Computed values

An S atom (in F3S; bonded to 3 F, and to Co of the surface) of reacted SF6 (split into F3S (on Co) and 3 × F (on Si)) on adsorbate-free (111) surface of CoSi₂ with Si/Co/Si as its top three atomic layers (coverage 0.91 × 10¹⁴ cm⁻²) was studied in PBEsol ΔSCF on r²SCAN+rVV10 geometries (remark: its lab check passed, but had no case like this; other products may be lower), where its core-level S 2p3/2 binding energy (from the Fermi level, calibrated to one measured line) equals 167.32 eV.